DFT results

We ran DFT (PBEsol) on anti-CdCl2-type Cs2O [R-3m] (-3.6% biaxial strain in the (0001) plane) and found that its mean in-plane stress σ<sub>∥</sub> (positive = tensile) is -1.225 GPa. When LaRe<sub>3</sub>Si<sub>2</sub> [P6/mmm, no. 191] (+1% equibiaxial strain in (0001)) is calculated with DFT (PBEsol), the mean in-plane stress σ<sub>∥</sub> (positive = tensile) is 3.310 GPa. We ran SevenNet-0 (machine-learned potential) on ordered PbZr<sub>0.5</sub>Ti<sub>0.5</sub>O<sub>3</sub> [Pmm2, no. 25] ((001) biaxial strain, ε<sub>∥</sub> = +4.5%, ε<sub>⊥</sub> = 0) and found that its mean in-plane stress σ<sub>∥</sub> (positive = tensile) is 8.841 GPa. When CsSnBrI<sub>2</sub> perovskite [P4/mmm, no. 123] (-1.5% equibiaxial strain in (001)) is calculated with DFT (PBEsol), the mean in-plane stress σ<sub>∥</sub> (positive = tensile) is -0.792 GPa.